Formula & Space group & Case & Method & Remark & Result \\
\hline
NbWTe₄ & P6̄m2 & I on the Te site (I_Te) (next to 3 W), 25% I & DFT-LDA & - & density of states N(E) averaged over approximately E$_F$ ± 0.4 eV 0.850 states/eV per atom \\
monoclinic Mo$_6$C$_5$ (molybdenum carbide) & C2/m, monoclinic & - & r2SCAN meta-GGA & - & density of states N(E) averaged over approximately E$_F$ ± 0.4 eV 0.584 states/eV per atom \\
tetragonal intermetallic Co$_3$Pt$_2$Ni$_2$ & I4/mmm, tetragonal & Ag incorporated on the Pt sublattice, x_Ag = 10% & GGA-PBE & - & density of states N(E) averaged over approximately E$_F$ ± 0.4 eV 1.289 states/eV per atom; spin polarisation near the Fermi level -60.32 %; net μ$_{spin}$ per cell 35.26 μ_B; maximum local spin moment 1.801 μ_B \\
cubic PtPdSi (platinum palladium silicide) & F$\bar{4}$3m, cubic & neutral interstitial Si, 24-atom simulation cell & PW91 & - & density of states N(E) averaged over approximately E$_F$ ± 0.4 eV 0.492 states/eV per atom \\
Ti3W2Al11 & P4mm & Sn substituting for Al (site 1 of 7), 9.09% Sn & GGA-PBE & - & density of states N(E) averaged over approximately E$_F$ ± 0.4 eV 0.461 states/eV per atom \\
V2AlO4 & Imma & Ti substituting for V (6-fold site), 1 in 8 & GGA-PBEsol & - & density of states N(E) averaged over approximately E$_F$ ± 0.4 eV 0.495 states/eV per atom; spin polarisation near the Fermi level 80.05 %; net μ$_{spin}$ per cell 18.89 μ_B; maximum local spin moment 1.806 μ_B \\
MnP-type palladium monosilicide & Pnma, orthorhombic & neutral Si antisite on the Pd site, 32-atom simulation cell & r2SCAN meta-GGA & - & density of states N(E) averaged over approximately E$_F$ ± 0.4 eV 0.305 states/eV per atom \\
GaAlNAs & P3m1 & - & SCAN & - & density of states N(E) averaged over approximately E$_F$ ± 0.4 eV 0.073 states/eV per atom \\
platinum & - & neutral interstitial Pt, 27-atom simulation cell & GGA-PBE & - & density of states N(E) averaged over approximately E$_F$ ± 0.4 eV 1.391 states/eV per atom \\
iridium & - & - & LAK & - & density of states N(E) averaged over approximately E$_F$ ± 0.4 eV 0.822 states/eV per atom \\
Sn2S3Te & P3m1 & - & AM05 & - & density of states N(E) averaged over approximately E$_F$ ± 0.4 eV 0.253 states/eV per atom \\
tetragonal Ti$_4$CN$_3$ & P4/mmm, tetragonal & B incorporated on the N sublattice (site 2 of 2), 1/12 substitution & GGA-PBE & - & density of states N(E) averaged over approximately E$_F$ ± 0.4 eV 0.337 states/eV per atom \\
A15 Mo$_3$Ir & - & Ni incorporated on the Ir sublattice, 1/8 substitution & rSCAN & - & density of states N(E) averaged over approximately E$_F$ ± 0.4 eV 1.033 states/eV per atom \\
orthorhombic SnGeSi & Pmm2, orthorhombic & - & LAK & - & density of states N(E) averaged over approximately E$_F$ ± 0.4 eV 0.050 states/eV per atom \\
MnCoPtNi & Imma & - & r2SCAN meta-GGA & - & density of states N(E) averaged over approximately E$_F$ ± 0.4 eV 0.663 states/eV per atom; spin polarisation near the Fermi level -38.83 %; maximum local spin moment 3.606 μ_B \\
monoclinic ordered In$_{2.5}$Al$_{0.5}$NSb$_2$ & Pm, monoclinic & neutral Sb vacancy (site 1 of 4), 24-atom simulation cell & r2SCAN meta-GGA & - & density of states N(E) averaged over approximately E$_F$ ± 0.4 eV 0.225 states/eV per atom \\
Ba-122 (Ba-122) & - & - & GGA-PBEsol & doubtful & density of states N(E) averaged over approximately E$_F$ ± 0.4 eV 0.811 states/eV per atom \\
rhombohedral Si$_3$C$_2$ & R$\bar{3}$m, rhombohedral & neutral F interstitial, 40-atom simulation cell & GFN1-xTB (tight binding) & - & density of states N(E) averaged over approximately E$_F$ ± 0.4 eV 0.091 states/eV per atom \\
hexagonal ZrMoSe$_4$ (zirconium molybdenum selenide) & P$\bar{6}$m2, hexagonal & - & rVV10 & doubtful & density of states N(E) averaged over approximately E$_F$ ± 0.4 eV 0.264 states/eV per atom \\
rock-salt zirconium mononitride & Fm$\bar{3}$m, cubic & - & GGA-PBE & - & density of states N(E) averaged over approximately E$_F$ ± 0.4 eV 0.324 states/eV per atom \\
hexagonal NbMoS$_4$ (niobium molybdenum sulfide) & P$\bar{6}$m2, hexagonal & vanadium incorporated on the Nb sublattice, 1/4 substitution & PW91 & doubtful: the run may have ended in a false, metastable or unconverged electronic or spin state & density of states N(E) averaged over approximately E$_F$ ± 0.4 eV 0.373 states/eV per atom; spin polarisation near the Fermi level -1.90 %; net μ$_{spin}$ per cell 0.364 μ_B; maximum local spin moment 0.159 μ_B \\
HfZrN2 & P-6m2 & - & GGA-PBEsol & - & density of states N(E) averaged over approximately E$_F$ ± 0.4 eV 0.248 states/eV per atom \\
trigonal Sn$_2$SiGe$_3$ & P3m1, trigonal & - & GGA-PBE & - & density of states N(E) averaged over approximately E$_F$ ± 0.4 eV 0.064 states/eV per atom \\
hexagonal Zr$_4$ZnGeC$_2$ & P$\bar{6}$m2, hexagonal & neutral Zn vacancy, 32-atom simulation cell & GGA-PBEsol & - & density of states N(E) averaged over approximately E$_F$ ± 0.4 eV 0.513 states/eV per atom \\
tetragonal intermetallic FePt$_4$Ni$_3$ & P$\bar{4}$m2, tetragonal & - & DFT-LDA & - & density of states N(E) averaged over approximately E$_F$ ± 0.4 eV 1.164 states/eV per atom; spin polarisation near the Fermi level -27.99 %; maximum local spin moment 2.932 μ_B \\
hexagonal TaSiC$_2$ & P6$_3$mc, hexagonal & neutral C vacancy (next to 3 Si and 1 Ta), 32-atom simulation cell & GGA-PBE & - & density of states N(E) averaged over approximately E$_F$ ± 0.4 eV 0.403 states/eV per atom \\
HfPtSe4 & P-3m1 & neutral Hf-on-Pt antisite, 24-atom cell & r2SCAN meta-GGA & - & density of states N(E) averaged over approximately E$_F$ ± 0.4 eV 0.077 states/eV per atom \\
trigonal ordered HfSe$_{1.5}$Te$_{0.5}$ & P$\bar{3}$m1, trigonal & N incorporated on the Se sublattice (site 1 of 3), x_N = 16.7% & DFT-LDA & - & density of states N(E) averaged over approximately E$_F$ ± 0.4 eV 0.398 states/eV per atom \\
tetragonal intermetallic Ni$_3$AgIn$_8$ & P422, tetragonal & - & DFT-LDA & - & density of states N(E) averaged over approximately E$_F$ ± 0.4 eV 0.508 states/eV per atom \\
Ti2Mo5 & Fmmm & Ta substituting for Mo (next to 6 Mo and 2 Ti), 5% Ta & r2SCAN meta-GGA & - & density of states N(E) averaged over approximately E$_F$ ± 0.4 eV 0.846 states/eV per atom \\
cubic intermetallic KInSn & F$\bar{4}$3m, cubic & - & DFT-LDA & doubtful & density of states N(E) averaged over approximately E$_F$ ± 0.4 eV 0.114 states/eV per atom \\
vacancy-ordered double perovskite Cs2WCl6 & Fm-3m & Se substituting for Cl, 1 in 24 & GGA-PBE & doubtful & density of states N(E) averaged over approximately E$_F$ ± 0.4 eV 0.702 states/eV per atom \\